First-principles data

| formula | symmetry | theory | result |
|---|---|---|---|
| tetragonal CsSrMn3As3 | P4/nmm | r²SCAN+rVV10 | calculated density 5.31 g/cm3; ΔE vs. competing phases 13 meV atom⁻¹; crystal binding energy relative to isolated atoms 3.60 eV per atom |
| orthorhombic NiOsB | Pnma | r2SCAN meta-GGA | calculated density 14.41 g/cm3; ΔE vs. competing phases 148 meV atom⁻¹; crystal binding energy relative to isolated atoms 6.41 eV per atom; electronic density of states at the Fermi level N(EF) 0.52 per eV per atom |